Simulation summary

| formula | space group | system | method | remark | result |
|---|---|---|---|---|---|
| Al(N(CH3)2)2(dmap) adsorbed on Al/Ni-terminated NiAl(110) | - | dmap: 1-dimethylamino-2-propoxide | detailed balance with unit sticking on rev-vdW-DF2 | this method missed its lab check on binding energies | log10 of the desorption rate constant in s⁻¹ (200 °C) -4.9; log10 of the desorption rate constant in s⁻¹ (300 °C) -0.4; log10 of the desorption rate constant in s⁻¹ (400 °C) 2.7 |
| a-InGaZnO4 (cooling rate 270 K/ps) | - | Zn atom (bonded to 4 O at 1.92 to 2.09 Å), melt-quench model no. 1, without defects | LAK on r2SCAN geometries | such values missed their lab check; a learned potential made the glass | quadrupole coupling C_Q of ⁶⁷Zn -20.6 MHz |
| polar orthorhombic (space group No. 29) ZrO2 with Si on 6.25% of cation sites and uncompensated V_O on 3.12% of the O sublattice | - | cell and ions relaxed to zero stress, single Zr30Si2O62 SQS cell, single-domain state, 1 along the long axis, 3 along P measured from the fluorite phase | GGA-PBEsol | not checked against measurements | piezoelectric constant e33 -1.26 C/m²; piezoelectric constant e31 -1.06 C/m²; piezoelectric constant e32 -1.09 C/m²; piezoelectric constant e15 -0.12 C/m²; piezoelectric constant e24 0.77 C/m² |
| single Ni adatom on 1 ML pseudomorphic Ni/Co(0001) | - | - | RPBE | not checked against measurements; the added element's arrangement is assumed | hopping diffusion barrier in the easiest direction 0.092 eV |
| OH-terminated m-HfO2(-111) (terminal OH: 2.3 nm⁻², bridging OH: 2.3 nm⁻²) | - | C atom (bonded to 2 O and C) of intact adsorbed acetic acid, at a coverage of 0.76/nm² | r2SCAN on r2SCAN+rVV10 geometries | at best metastable, as a reacted form is lower | Bader charge of C (ground state) 1.63 e |
| bixbyite In2O3 | Ia-3 | Si on In's site next to a vacancy of In, in its lowest form at each charge | HSE | not checked against measurements | relaxation volume (charge -2, Fermi level at the valence band top) 1.8 Å³; relaxation volume (charge -2, Fermi level at the conduction band bottom) -10.1 Å³; slope of the formation energy with tensile biaxial strain in the (001) plane (charge -2, Fermi level at the valence band top, minimum over orientations) -113 meV/%; slope of the formation energy with tensile biaxial strain in the (001) plane (charge -2, Fermi level at the valence band top, maximum over orientations) 39 meV/%; slope of the formation energy with tensile strain under uniaxial stress along [110] (charge -2, Fermi level at the valence band top, minimum over orientations) -136 meV/%; slope of the formation energy with tensile strain under uniaxial stress along [110] (charge -2, Fermi level at the valence band top, maximum over orientations) 89 meV/% |
| interstitial oxygen in amorphous indium zinc oxide (In:Zn = 5:1) | - | at a site where it rests at charge 0 as a peroxide ion, with O bonded to In at 2.19 Å, In at 2.26 Å, In at 2.37 Å, and O bonded to In at 2.18 Å, Zn at 2.20 Å, In at 2.23 Å, Fermi level at the conduction band minimum, against ½O2 | r²SCAN | a learned potential made the glass; not checked against measurements, and a related check on crystals missed; a single hole may be bound too weakly; one site in one model; a lower form of another sort isn't counted | formation energy (charge -1) 0.35 eV |
| In-Ga-Zn oxide (amorphous, 1:3:6 metal atomic ratio) | - | O atom (neighbours Zn at 1.96 Å (which has 3 O), Zn at 1.96 Å (4 O), Zn at 1.98 Å (4 O), Zn at 2.14 Å (5 O); 3.2 Å from the defect) at an O vacancy holding one H (charge 0; as H on metal; the missing O was bonded to 1 In, 1 Ga and 2 Zn; nearest metals Zn at 1.7 Å, Zn at 1.9 Å, Ga at 2.2 Å, In at 2.3 Å and Zn at 2.8 Å) | HSE06 on r2SCAN geometries | a learned potential made the glass; it may ionize in a larger cell; this form is never the stable one in HSE06 | net s spin on the atom (in its PAW sphere) 0.008 electrons; net p spin on the atom (in its PAW sphere) 0.046 electrons |
| reaction Rh(MeCp)(chd)* → Rh(cyclo[C(CH2)CHCHCHCH])(chd)* + H* on Rh(211) | - | chd: 1,3-cyclohexadiene | harmonic transition-state theory on RPBE//rev-vdW-DF2 | - | log10 of the forward rate constant in s⁻¹ (200 °C) 7.7; log10 of the forward rate constant in s⁻¹ (300 °C) 8.6; log10 of the forward rate constant in s⁻¹ (400 °C) 9.2; log10 of the reaction probability per collision from the gas (300 °C) -9.3 |
| gas-phase dissociative ionization e⁻ + GaMe(NH3) → GaMe⁺ + NH3 + 2 e⁻ | - | - | B2GP-PLYP-D3(BJ)//ωB97X-D3(BJ) | not checked against measurements | thermochemical threshold energy at 0 K 8.07 eV |
| N2 molecule at an interstitial site in amorphous InGaZnO with an In:Ga:Zn ratio of 2:3:1 | - | vs. gas-phase N2, Fermi level set to the CB edge, site by a void, relaxed structure for q = 0: N2 molecule, zero metal coordination on each N | r²SCAN | a learned potential made the glass; not checked against measurements; without dispersion; one site in one model | formation energy (charge 0) 0.97 eV |
| aqueous-phase silicon–nitrogen bond hydrolysis assisted by H3PO4 in silicon nitride modeled as the Si(NHSiH3)2(OH)-NHSiH3 cluster | - | 3 extra explicit H2O, [etchant] = 1 M, associative pathway | ωB97M-V/SMD//B3LYP-D4 | this method missed its lab check; ωB97M-V's Si-N barriers are far below those from measured etch rates | gas-phase electronic part of the Gibbs energy barrier at 25 °C 5.3 kJ/mol; continuum solvation part of the Gibbs energy barrier at 25 °C -42.2 kJ/mol; zero-point part of the Gibbs energy barrier at 25 °C 25.9 kJ/mol; thermal enthalpy part of the Gibbs energy barrier at 25 °C -5.2 kJ/mol; entropic (-TΔS) part of the Gibbs energy barrier at 25 °C 70.3 kJ/mol |